We ran HSE06 on Au2RhY in #139 and found that its E_f is -0.75 eV per atom.

We ran MACE-MPA-0 (machine-learned potential) on CuAg2SiTe4 in #121 and found that its elastic modulus C44 is 16.47 GPa, its ν (Hill average) is 0.363, its polycrystalline P-wave velocity is 3.149 km/s, its polycrystalline transverse sound velocity is 1.458 km/s and its Debye characteristic temperature from elastic data is 157.7 K.

We ran HSE12s on CrY2N in #166 and found that its net magnetization is 0.82 μ_B/atom.

When PbMg2SiSb4 in #82 is calculated with PBEsol, the wavenumber of the lowest-lying optical phonon at the Brillouin zone centre (negative if imaginary) is 32.60 1/cm.